Simulation summary

[r2SCAN+rVV10] an O vacancy with added H near the interface of amorphous Al2O3 on SnO(001), 1.1 Å into the amorphous Al2O3 from interface 1 (remark: one site in one model; a nearby site is lower; a lower state of another sort isn't counted; not checked against measurements): H dissociation energy to an interstitial site 4.9 Å into a-Al2O3, EF at the SnO VBM (positive if bound) = 0.72 eV, E_bind(H) referenced to H interstitial 4.9 Å deep in a-Al2O3, EF = (EV + EC)/2 of SnO, positive for binding = 0.72 eV, binding energy of H relative to an interstitial H 4.9 Å into the amorphous Al2O3, EF at the conduction-band minimum of SnO (positive = bound) = 0.72 eV